Simulation summary

LiTcO3 (R3c) / constrained RPA (on r²SCAN's bands without spin) / Hund's coupling J in the frontier d bands by constrained RPA 0.27 eV / ratio of the cost of moving an electron between two ions to its orbitals' spread by hopping 0.68 / ratio U/W of the frontier d bands by constrained RPA 0.78 / repulsion U in the frontier d bands by constrained RPA 2.4 eV
vanadium oxide (VO2) (P2_1/c, #14) / constrained RPA (on r²SCAN's bands without spin) / Hund's coupling J in the frontier d bands by constrained RPA 0.42 eV / ratio of the cost of moving an electron between two ions to its orbitals' spread by hopping 1.74 / ratio U/W of the frontier d bands by constrained RPA 1.33 / repulsion U in the frontier d bands by constrained RPA 3.4 eV
Li2RuNbO6 (P2/c) / constrained RPA (on r²SCAN's bands without spin) / Hund's coupling J in the frontier d bands by constrained RPA 0.22 eV / ratio of the cost of moving an electron between two ions to its orbitals' spread by hopping 1.73 / ratio U/W of the frontier d bands by constrained RPA 1.43 / repulsion U in the frontier d bands by constrained RPA 2.4 eV
Ba2MoO4 (I4/mmm) / constrained RPA (on r²SCAN's bands without spin) / Hund's coupling J in the frontier d bands by constrained RPA 0.27 eV / ratio of the cost of moving an electron between two ions to its orbitals' spread by hopping 0.79 / ratio U/W of the frontier d bands by constrained RPA 0.81 / repulsion U in the frontier d bands by constrained RPA 2.8 eV